According to PBE, tetragonal Nb$_3$WCo$_{12}$ [P4/mmm] has a N(E) within ~0.4 eV of E$_F$ of 1.008 states/eV per atom. According to PBEsol, monoclinic ordered Hf$_{0.5}$Zr$_{0.5}$VS$_4$ [P2/m] (non-spin-polarized) (remark: doubtful) has a N(E) within ~0.4 eV of E$_F$ of 0.569 states/eV per atom.